First-principles data

Formula & System & Functional & Remark & Result \\
\hline
the reaction SiH2Br2* → SiH2Br* + Br* on W(110) & - & rev-vdW-DF2 & it probably has a faster way to split; further bonds break past the saddle & Si–Br distance in the transition state, breaking bond 2.78 Å; imaginary frequency of the transition state (magnitude, rigid slab) 70 cm⁻¹; Bader charge on the adsorbate in the transition state (net) -0.95 e; zero-point vibrational energy correction to the forward reaction barrier -0.06 eV \\
In$_{2}$O$_{3}$ with an amorphous structure & O atom (bonded to 4 In; 3.37 Å from the defect) at interstitial H (charge +1; as a hydroxyl; nearest metals In at 2.9 Å, In at 2.9 Å, In at 2.9 Å, In at 3.1 Å and In at 3.1 Å) & HSE06 on r²SCAN geometries & such values missed their lab check; a learned potential made the glass; the sign means little, as η is near 1 & ¹⁷O C_Q 2.46 MHz \\
gas-phase reaction Al(hfac)Cl2 → Al(CF3C(O)CHCO)Cl2 + CF3 & hfac: hexafluoroacetylacetonate & ωB97M-V//PBE0-D3(BJ) & not checked against measurements & reaction enthalpy at 298 K 399.9 kJ/mol \\
P21/c monoclinic phase of Hf$_{0.5}$Zr$_{0.5}$O$_{2}$ with Sn dopants occupying 6.25% of cation sites & Hf$_{15}$Zr$_{15}$Sn$_{2}$O$_{64}$ SQS supercell, one configuration, matched to the polar phase's (111) plane at 0% biaxial strain, own lowest-energy orientation & r2SCAN & not checked against measurements; the monoclinic phase is strongly distorted & one third of the trace of the static dielectric tensor at fixed strain 25.5; static permittivity normal to the film at fixed strain, with its long axis at about 55° to the film's normal, its twofold axis at about 55° to the film's normal and the normal within its acute angle 21.4; average high-frequency dielectric constant ε$_{∞}$ 4.66; lowest principal low-frequency permittivity at constant strain, electronic plus ionic 16.1; intermediate principal value of the clamped static dielectric tensor 23.8; largest principal static dielectric constant at fixed strain 36.6 \\